Compound & Symmetry & Case & Theory & Remark & Result \\
\hline
ZnPb3O4 & Amm2 & - & MACE-MPA-0 (machine-learned potential) & - & lowest ω$_{opt}$(Γ) (< 0 if imaginary) -84.35 cm^-1 \\
Dy-Co-Al compound DyCoAl$_2$ & No. 63 & - & MACE-MPA-0 (machine-learned potential) & - & lowest ω$_{opt}$(Γ) (< 0 if imaginary) 80.96 cm^-1 \\
TaSSe & - & 2D slab, +1% uniaxial strain along a shortest lattice vector & PBEsol & - & lowest ω$_{opt}$(Γ) (< 0 if imaginary) 160.2 cm^-1 \\
Sc$_3$Sb$_2$Te & No. 164 & - & PBEsol & - & lowest ω$_{opt}$(Γ) (< 0 if imaginary) 94.09 cm^-1 \\
ordered Ta$_{0.5}$Nb$_{0.5}$As$_{0.5}$P$_{0.5}$ & No. 8 & - & SevenNet-0 (machine-learned potential) & - & lowest ω$_{opt}$(Γ) (< 0 if imaginary) 81.72 cm^-1 \\
Co-Pt-Pd-Ni compound Co$_3$Pt$_2$Pd$_2$Ni & No. 115 & - & EAM (force field) & - & lowest ω$_{opt}$(Γ) (< 0 if imaginary) 92.41 cm^-1 \\
Mg-Y-Ga compound Mg$_2$Y$_3$Ga & No. 164 & - & PBEsol & - & lowest ω$_{opt}$(Γ) (< 0 if imaginary) 76.92 cm^-1 \\
Co-Pt-Cu compound Co$_2$PtCu & No. 99 & - & LDA & - & lowest ω$_{opt}$(Γ) (< 0 if imaginary) 116.9 cm^-1 \\
tantalum titanium phosphide (TaTi$_3$P$_2$) & No. 107 & - & HSE06 & - & lowest ω$_{opt}$(Γ) (< 0 if imaginary) 123.3 cm^-1 \\
Ga$_2$Si$_2$O$_7$ & No. 12 & on the lattice of In2Si2O7 & PBEsol & - & lowest ω$_{opt}$(Γ) (< 0 if imaginary) -58.91 cm^-1; mean high-frequency relative permittivity 3.850; mean long-wavelength refractive index 1.962 \\
NaBaPbNbO$_6$ & No. 216 & - & PBEsol & - & lowest ω$_{opt}$(Γ) (< 0 if imaginary) -110.0 cm^-1 \\
manganese niobium vanadium oxide (Mn$_2$NbVO$_8$) & No. 10 & - & MACE-MPA-0 (machine-learned potential) & - & lowest ω$_{opt}$(Γ) (< 0 if imaginary) -261.5 cm^-1 \\
yttrium monoantimonide & No. 123 & - & PBEsol & - & lowest ω$_{opt}$(Γ) (< 0 if imaginary) 106.5 cm^-1 \\
Li$_2$HgSiS$_2$Se$_2$ & No. 42 & - & LDA & - & lowest ω$_{opt}$(Γ) (< 0 if imaginary) 40.89 cm^-1 \\
ordered Ba$_{0.5}$Sr$_{1.5}$CeO$_3$ & No. 5 & - & SevenNet-l3i5 (machine-learned potential) & - & lowest ω$_{opt}$(Γ) (< 0 if imaginary) 77.92 cm^-1 \\
yttrium orthotantalate & No. 36 & - & SevenNet-l3i5 (machine-learned potential) & - & lowest ω$_{opt}$(Γ) (< 0 if imaginary) 66.53 cm^-1 \\
Co-Cu compound CoCu & No. 166 & - & MEAM (force field) & - & lowest ω$_{opt}$(Γ) (< 0 if imaginary) 124.8 cm^-1 \\
CaRhO6Br & P312 & - & HSE06 & - & lowest ω$_{opt}$(Γ) (< 0 if imaginary) 188.4 cm^-1 \\
Y-Pd-Hg compound YPdHg & No. 189 & - & PET-MAD-S 1.6 (machine-learned potential) & - & lowest ω$_{opt}$(Γ) (< 0 if imaginary) 59.41 cm^-1 \\
Pt-Cu-Sn compound Pt$_4$Cu$_3$Sn & No. 139 & - & PBEsol & - & lowest ω$_{opt}$(Γ) (< 0 if imaginary) 79.92 cm^-1 \\
Ti-Zn-Ga compound Ti$_6$ZnGa & No. 200 & - & PET-OMat-S (machine-learned potential) & - & lowest ω$_{opt}$(Γ) (< 0 if imaginary) 139.6 cm^-1 \\
Nb-Sn compound Nb$_7$Sn & No. 139 & - & PBEsol & - & lowest ω$_{opt}$(Γ) (< 0 if imaginary) 83.30 cm^-1 \\
Mn-Fe-Pb compound Mn$_2$FePb & No. 123 & - & MACE-MPA-0 (machine-learned potential) & doubtful: it relaxed to a cell whose proportions differ from the given one's by over 8% & lowest ω$_{opt}$(Γ) (< 0 if imaginary) 79.32 cm^-1 \\
cesium beryllium iodide (CsBe$_2$I$_5$) & No. 5 & - & PBEsol & - & lowest ω$_{opt}$(Γ) (< 0 if imaginary) 29.14 cm^-1; mean high-frequency relative permittivity 3.881; mean long-wavelength refractive index 1.970 \\
C$_{52}$H$_{32}$N$_6$ & No. 2 & at 1 GPa & SevenNet-0+D3(BJ) (machine-learned potential) & - & lowest ω$_{opt}$(Γ) (< 0 if imaginary) 43.95 cm^-1 \\
mercury zinc telluride (Hg$_3$Zn$_4$Te$_7$) & No. 8 & - & PBEsol & - & lowest ω$_{opt}$(Γ) (< 0 if imaginary) 22.05 cm^-1 \\
SnAg$_2$SbBi$_2$ & No. 8 & - & HSE06 & - & lowest ω$_{opt}$(Γ) (< 0 if imaginary) 27.50 cm^-1 \\
Sr5B3O9F & Cm & - & SevenNet-l3i5+D3(BJ) (machine-learned potential) & - & lowest ω$_{opt}$(Γ) (< 0 if imaginary) 34.92 cm^-1 \\
WPt7 & Fm-3m & - & PET-OMat-S (machine-learned potential) & - & lowest ω$_{opt}$(Γ) (< 0 if imaginary) 25.72 cm^-1 \\
Nb$_3$Ir$_2$PdZnIn$_2$ & No. 38 & - & MACE-MPA-0 (machine-learned potential) & - & lowest ω$_{opt}$(Γ) (< 0 if imaginary) 55.00 cm^-1 \\
Hf-Rh-Co-Ga compound HfRhCoGa & No. 216 & - & SevenNet-l3i5 (machine-learned potential) & - & lowest ω$_{opt}$(Γ) (< 0 if imaginary) 62.08 cm^-1 \\
Sr-Li-Al compound Sr$_2$LiAl$_7$ & No. 115 & - & MACE-MPA-0 (machine-learned potential) & - & lowest ω$_{opt}$(Γ) (< 0 if imaginary) 72.78 cm^-1 \\